Simulation summary

Calculations on Pd₂Co₂Ni₂SiGe₂ [#6] with SOGGA yield a DOS near E_F (about ±0.4 eV) of 0.806 states/eV per atom, a spin polarization near E_F of -21.39 %, a largest atomic spin magnetic moment of 0.603 Bohr magnetons and an excess enthalpy over a mechanical mixture of Amm2 Pd₂Co₂Ni₂Ge₃ and Amm2 Pd₂Co₂Ni₂Si₃ of 5.105 meV/atom.
Calculations on neutral antisite Ir on the Al sublattice (Ir_Al) (13-fold site) in Ir₂CoAl₄ [#166] (28-atom cell) with r2SCAN+rVV10 yield a DOS near E_F (about ±0.4 eV) of 0.540 states/eV per atom.
With PBEsol+DMFT, we obtain for CrRu₂Be [#225] a largest paramagnetic-state d-shell local moment at long times of 0.234 Bohr magnetons, a largest instantaneous d-shell magnetic moment of 1.911 Bohr magnetons and a quasiparticle mass enhancement of 1.234.
With SOGGA, we obtain for a Lu-for-Zr substitution (Lu_Zr) in ZrWTi₃C₅ [#160] (1 in 4) a DOS near E_F (about ±0.4 eV) of 0.264 states/eV per atom.
Calculations on a neutral O vacancy in Sr2PtNiO6 [R-3] (40-atom cell, from the pure elements) with LDA (remark: doubtful: it includes the strain energy of another functional's geometry) yield a formation energy E_f of 1.84 eV.
Calculations on the (101̄0) surface plane of Ni₂AuIn [#183] (5.8 Å film) with PBEsol yield a surface energy γ of 1.41 J m⁻².
Calculations on the (101̄1) surface plane of Ta₃In₂Se₆ [#155] (10.1 Å film) with HSE06 yield a theoretical bandgap of 0.00 eV.
With r2SCAN+rVV10, we obtain for an Al-for-Ti substitution (Al_Ti) (site 2 of 2) in ZnPbTi₄N₂ [#187] (1 in 16) a DOS near E_F (about ±0.4 eV) of 0.520 states/eV per atom.
With r2SCAN+rVV10, we obtain for ZrNi₅B₂ [#71] (remark: doubtful: it includes the strain energy of another functional's geometry) a heat of formation of -0.47 eV per atom.
With r2SCAN, we obtain for the (110) surface plane of TiNi₂Cu [#123] (4.3 Å film) a DOS near E_F (about ±0.2 eV) of 0.513 states/eV per atom.
Calculations on the (010) surface plane of Sc₂Se₃ [#11] (3.8 Å film) with PBEsol yield an IP of 6.05 eV.
With HSE06, we obtain for a (001) thin film of CoRh₂Te₄ (about 12 Å thick (on the ordered crystal's own axes)) a DOS near E_F (about ±0.2 eV) of 0.400 states/eV per atom, a spin polarization near E_F of 12.95 % and a largest atomic spin magnetic moment of 1.752 Bohr magnetons.